DFT results

According to PBEsol+DMFT, Hf2VC3 (space group I4/mmm, #139) has a largest screened d-shell local moment in the paramagnetic phase of 0.201 μ_B, a maximum instantaneous local moment of a d shell of 1.745 μ_B and a m*/m_band of 1.143.